PBE predicts that ordered Hf0.5Zr0.5GeO4 (I-4) has a density of 7.054 g/cm³, a mean distance to the nearest neighbour of 1.853 Å, a lattice constant a of 4.900 Å, a lattice constant c of 10.64 Å, a mean distance from Hf to its 8 nearest neighbours of 2.205 Å and a mean distance from Zr to its 8 nearest neighbours of 2.222 Å. MS2 predicts that FeTeS (Pmn21) (remark: doubtful: it includes the strain energy of another functional's geometry) has a formation energy of -0.42 eV/atom. vdW-DF-C09 gives neutral interstitial As (As_i) in ordered Ga1.5Al0.5NAs (P3m1) (32 atoms per supercell, pure elements as reference) (remark: doubtful: it includes the strain energy of another functional's geometry) a formation energy of 2.15 eV. PBEsol gives Ge2SnN4 (Pm) (remark: doubtful) a hole mass (harmonic mean over directions) of 3.117 m_e. r2SCAN+D3(BJ) gives In5SiGa2Te2Se6 (P3m1) (close pair) (remark: doubtful: the reference from which the result counts may be unsound) an interaction energy of the pair (negative for attraction) of -0.661 eV. PBEsol predicts that a (11-20) slab of ferroelectric LiTaO3 (R3c) (7.7 Å thick film) has an ionization energy of 7.02 eV. Experimentally, undoped LiF (Fm-3m) has a band gap of 13.6 eV (direct). HSE06@PBE predicts that substitutional Cl on the F site (Cl_F) in wurtzite LiF (P63mc) (1 of 18 replaced) has a computed widest gap near the Fermi level of 8.307 eV and a computed gap between filled and empty levels of 8.307 eV. PBEsol gives ordered Cs0.5K1.5PdCl4 (Fmmm) an energy of mixing from Cs2PdCl4 and K2PdCl4 in the P4/mmm structure of 5.692 meV/atom.